Simulation summary

1. diffusion of the pair of substitutional Ti and a vacancy on Rh sites along the Σ3 (111)[1-10] symmetric tilt grain boundary in CsCl-type RhAl: RPBE (remark: not checked against measurements; not relaxed in its magnetic state) energy change on moving the defect from bulk RhAl to the boundary (negative if energetically favourable) -1.57 eV